Crystal; Symmetry; Case; Theory; Remark; Result
Pt3V2S3Se7; #8; atomically thin sheet, 2-layer-thick film; r2SCAN+D3(BJ)-ATM; doubtful; ionization potential 5.40 eV
Hg5Mn2; #127; (100) slab, 4.9 Å thick; HSE06; -; "density of states within about 0.2 eV of the Fermi level 0.394 states/eV per atom; largest spin moment on one atom 4.483 μB"
Sn3Rh4As; #6; nickel dopant on a rhodium site (NiRh) (next to 1 As, 2 Rh and 5 Sn), substitution level 1/16; HSE06; -; density of states within about 0.4 eV of the Fermi level 0.278 states/eV per atom
FeMnSi; #156; -; SCAN; "not the ground state; doubtful"; largest spin moment on one atom 2.647 μB
Al5Cu2Ni2Ru; #123; (110) slab, 6.3 Å thick; PBEsol; -; density of states within about 0.2 eV of the Fermi level 0.508 states/eV per atom
barium stannate; #15; (001) slab, 11.0 Å thick; r2SCAN; -; surface energy 0.80 J/m²
Os2NpSi2; #139; -; PBEsol; -; volume 16.2 Å³ per atom
AlRu4Ti5; #123; (101) slab, 12.0 Å thick; HSE06; -; density of states within about 0.2 eV of the Fermi level 0.414 states/eV per atom